According to r²SCAN, RbSr2AsI2 (space group C2/m) has an average volume per atom of 47 Å³/atom.
At the r²SCAN level, TiCu3Au2 (space group P4/mmm, #123) shows an average volume per atom of 14 Å³/atom.
According to r2SCAN+rVV10, Mn2GeSe5 (space group P-1) has an average volume per atom of 23 Å³/atom.
According to r2SCAN+rVV10, Ag2Bi2O3 (space group P-1, #2) has an average volume per atom of 18 Å³/atom.